Simulation summary

orthorhombic Cu$_2$CoTi (Fmmm) by EAM (force field) (remark: doubtful: it relaxed to a cell whose proportions differ from the given one's by over 8%) => bulk modulus 108 GPa
orthorhombic CuAg$_6$Au$_5$ (Immm) by HSE06 (remark: doubtful: it includes the strain energy of another functional's geometry) => formation energy -0.04 eV per atom
monoclinic TiZrHf$_3$Se$_{10}$ (Cm), 2D sheet, 1 layer thick by HSE06+D3 => mean distance to the nearest neighbour 2.627 Å, height between the outermost atoms 3.177 Å, lattice constant a 3.719 Å, lattice constant b 32.12 Å
CsNaHgTe2 (I-4m2), (100) surface, 9.5 Å film by PBEsol => ionization energy 4.13 eV
Ru$_2$ZrSi$_2$, thin (100)-oriented layer, thickness: approx. 8 Å, indexing: ordered cell by HSE06 => calculated band gap 0.00 eV
hexagonal SnNiMn (10$\bar{1}$0) surface (P6$_3$/mmc), t$_{film}$ = 11.2 Å by LDA => magnetic moment 1.28 μB per atom
tetragonal AlFe$_8$ (I4/mmm) by PBEsol => density of states within about 0.4 eV of the Fermi level 1.004 states/eV per atom, spin polarisation near the Fermi level 25.42 %, largest spin moment on one atom 2.140 μB
Pd$_5$Mo, thin (10$\bar{1}$0)-oriented layer, film thickness ca. 8 Å, Miller–Bravais indices {11-20} in the hexagonal parent, Pt substitution at the outermost Pd positions by PBEsol => density of states within about 0.2 eV of the Fermi level 1.136 states/eV per atom